Computed values

According to GGA-PBEsol, wurtzite BP (space group P63mc) (+2.4% biaxial strain in the (11-20) plane) has a ν (Hill average) of 0.104, a longitudinal wave velocity of the polycrystalline aggregate of 11.00 km/s, a polycrystalline transverse sound velocity of 7.318 km/s and a Debye temperature from elastic constants of 1039 K. In experiments on unstrained BP (F-43m), the Poisson's ratio is 0.19 and the Debye temperature is 985 K.

According to GGA-PBE, Mg2Si (space group Fm-3m) (+3% uniaxial strain along [001], other dimensions held) has a strain energy of 6.742 meV/atom and a uniaxial tensile stress (negative in compression) of 3.283 GPa.

At the SevenNet-0 (machine-learned potential) level, AuIn2 (space group Fm-3m) (+1% uniaxial strain along [001]) shows a strain energy of 0.207 meV/atom and a uniaxial tensile stress (negative in compression) of 0.266 GPa.

According to GGA-PBEsol, W3Nb (space group #225) has an atomic volume of 16.0 Å^3/atom.